Simulation summary

Task: estimate the ωB97X-D3(BJ) result for the gas-phase protolysis Ti(N(CH3)2)3Cp + N2H4 → Ti(N(CH3)2)2(NH2NH)Cp + HN(CH3)2.
Answer: length of the first reactant's titanium–nitrogen bond undergoing reaction 1.91 Å, Mayer bond order of the first reactant's reacting titanium–nitrogen bond 1.00, Ti partial charge in the first reactant (Hirshfeld scheme) 0.44 e, r(H-N) for the reacting bond of reactant 2 1.02 Å and MBO of the reacting H–N bond in reactant 2 0.99

Q: What does B3LYP-D4/C-PCM give for the first transition state in the aqueous cleavage of the Ti-N bond of Ti(OOH)(OH)2-NHTi(OH)3 (a cluster model of titanium nitride in peroxide) by HF (3 further explicit waters, etchant at 1 mol/L, a path on which the metal first binds the new group; at this point: Ti-F forms)?
A: The d(Ti–N) for the bond to the leaving group is 2.109 Å, the imaginary frequency (absolute value) is 106 cm⁻¹, the internuclear distance of the nascent Ti–F bond is 2.757 Å and the angle between the incoming and leaving groups at the reaction center is 92 °.

Q: What does ωB97X-D3(BJ) give for the gas-phase protolysis Ti(N(CH3)2)2Cl2 + N2H4 → Ti(N(CH3)2)(NH2NH)Cl2 + HN(CH3)2?
A: The newly formed Ti–N bond distance in product 1 is 1.86 Å, the Mayer bond index for the Ti-N bond formed in the first product is 1.38, the Hirshfeld charge q(Ti) in the first product is 0.41 e, the newly formed H–N bond distance in product 2 is 1.01 Å and the Mayer bond index for the H-N bond formed in the second product is 0.98.